First-principles data

## orthorhombic ZnAg2GeS4(010) slab in Pmn21, 13.9 Å thin film
HSE03 results
electron affinity: 3.9 eV

## orthorhombic Ti2PbO5(100) slab in Pmmn, 3.7 Å thin film
DFT-HSE06 results
electron affinity: 2.2 eV

## monoclinic SbSeCl in C2/m, freestanding sheet, 2 monolayers
r²SCAN+D3(BJ) results
electron affinity: 4.8 eV

## Sb2SSeTe, freestanding sheet
DFT-HSE06 results
electron affinity: 4.5 eV

## orthorhombic Ag2CaGeF8(010) slab in Cmmm, 11.4 Å thin film
MS-B86bl results
electron affinity: 3.8 eV

## cesium sodium iron chloride double perovskite(110) slab in Fm-3m, 10.9 Å thin film
DFT-PBEsol results
electron affinity: 5.7 eV

## TlAsF6 in R-3, (11-20) surface, 11.3 Å film
DFT-PBEsol results
electron affinity: 4.6 eV

## Pb4SnS3Se2 in Imm2, (010) surface, 11.9 Å film
EV93 results
electron affinity: 2.4 eV

## orthorhombic dilithium peroxide(110) slab in Pnma, 7.9 Å thin film
DFT (LDA) results
electron affinity: 2.5 eV

## monoclinic PuK2Cl6(110) slab in C2/m, 17.6 Å thin film
DFT-PBEsol results
electron affinity: 5.5 eV

## hexagonal ordered SrAuP0.5As0.5(11-20) slab in P-6m2, 4.4 Å thin film
DFT-PBEsol results
electron affinity: 2.9 eV

## orthorhombic ordered Cd0.75Hg0.25S(110) slab in Pmn21, 10.8 Å thin film
DFT-PBEsol results
electron affinity: 4.5 eV